Computed values

LDA on r2SCAN+rVV10 geometries gives a shorted capacitor of wurtzite GaN (0001) between Ti-ended TiB2(0001) electrodes (8 cation planes thick, AlB2-type TiB2 strained to fit the film, abrupt single-domain model) (remark: not checked against measurements; the electrode is strained by up to 5.2%; carriers spilled into the film in r2SCAN+rVV10, so barriers and fields reflect a pinned band edge, not the interface) an Ez in the film (+z along the out-of-plane polarization) of 4.6 MV/cm.
TASK on r2SCAN+rVV10 geometries predicts that a shorted capacitor of polar (Pca21) Hf0.5Zr0.5O2 (001) between Mo(110) electrodes (8 cation planes thick, ordered alloy, bcc Mo strained to fit the film, abrupt single-domain model, polarization counted from cubic fluorite, with Ta in place of all the outermost cations and 1/2 O added for each outermost cation at its top interface, polarized toward the top interface) (remark: not checked against measurements) has an Ez in the film (+z along the out-of-plane polarization) of -2.2 MV/cm.